Calculated properties

We ran GGA-PBEsol on Co substituting for Ni in SrNi4Cu8 [C2/m] (1 in 8) and found that its density of states within about 0.4 eV of the Fermi energy is 0.674 states/eV per atom, its spin polarisation near the Fermi level is -14.51 %, its total spin moment ms of the cell is 1.515 μ_B and its highest spin magnetic moment among all atomic sites is 1.188 μ_B.
We ran GGA-PBEsol on a Mo atom occupying a Pt lattice site in L10 PtNi [No. 123] (1 out of 16) and found that its density of states within about 0.4 eV of the Fermi energy is 1.522 states/eV per atom, its spin polarisation near the Fermi level is -16.41 % and its highest spin magnetic moment among all atomic sites is 0.409 μ_B.
When a W atom occupying a Ta lattice site in Nb3TaC4 [No. 221] (1 out of 4) is calculated with GGA-PBEsol, the density of states within about 0.4 eV of the Fermi energy is 0.352 states/eV per atom.
When Cu2Pt6CaBa3 [No. 160] is calculated with r²SCAN, the density of states within about 0.4 eV of the Fermi energy is 0.391 states/eV per atom, the arithmetic mean of the Voigt and Reuss shear moduli is 36.22 GPa, the Young's modulus E in the Hill approximation is 97.37 GPa, the ΔH_mix relative to Ca2Pt3Cu (R-3m) and Ba2Pt3Cu (R-3m) is 15.99 meV per atom, the Poisson's ratio (Voigt–Reuss–Hill average) is 0.344 and the polycrystalline longitudinal sound velocity is 3.566 km s⁻¹.
When Al2Pd5 [No. 15] is calculated with vdW-DF3-opt2, the density of states within about 0.4 eV of the Fermi energy is 0.359 states/eV per atom.
We ran r²SCAN on neutral Cu on the Co site (4-fold site) in Co3CuY2Ge4 [No. 115] (30-atom supercell) and found that its density of states within about 0.4 eV of the Fermi energy is 0.579 states/eV per atom, its spin polarisation near the Fermi level is -6.29 %, its total spin moment ms of the cell is 2.443 μ_B and its highest spin magnetic moment among all atomic sites is 1.524 μ_B.
When Ge3Bi2Te6 [Cm] is calculated with HSE06, the density of states within about 0.4 eV of the Fermi energy is 0.194 states/eV per atom.
When a neutral vacancy on the Mo sublattice in ZnPd6Mo [No. 123] (32-atom supercell) is calculated with r²SCAN+SOC, the density of states within about 0.4 eV of the Fermi energy is 0.747 states/eV per atom.